DFT results

Task: estimate the PBEsol result for neutral Vac_Pd in Pd (27-atom supercell) (remark: doubtful).
Answer: DOS near E_F (about ±0.4 eV) 1.572 states/eV per atom

Q: What does PBEsol give for HfTi₂N₃ [I4/mmm, tetragonal]?
A: The DOS near E_F (about ±0.4 eV) is 0.379 states/eV per atom.

Task: estimate the r²SCAN+D3(BJ) result for neutral Vac_Sn (site 1 of 4) in Sn₄Si₄C₅Ge₃ [Pm, monoclinic] (32-atom supercell).
Answer: DOS near E_F (about ±0.4 eV) 0.172 states/eV per atom

Task: estimate the r2SCAN result for neutral W_Ge in WGe₂SiO₈ [Immm, orthorhombic] (24-atom supercell).
Answer: DOS near E_F (about ±0.4 eV) 0.249 states/eV per atom

Task: estimate the r2SCAN result for Bi_Ta in TaNbVN₃ [R3, rhombohedral] (substitution level 1/4).
Answer: DOS near E_F (about ±0.4 eV) 0.158 states/eV per atom

Q: What does WC give for MoNbN₂ [P6̄m2, hexagonal] (remark: doubtful)?
A: The DOS near E_F (about ±0.4 eV) is 0.472 states/eV per atom.

Q: What does PBEsol give for Sc_Ti (site 1 of 3) in WTi₃Si₄ [Pmm2, orthorhombic] (substitution level 1/12)?
A: The DOS near E_F (about ±0.4 eV) is 0.577 states/eV per atom.

Q: What does r2SCAN give for neutral W_Si (next to 4 Ge, 4 Mo, 1 Si and 1 W) in WMoGeSi₃ [P4mm, tetragonal] (24-atom supercell)?
A: The DOS near E_F (about ±0.4 eV) is 0.291 states/eV per atom.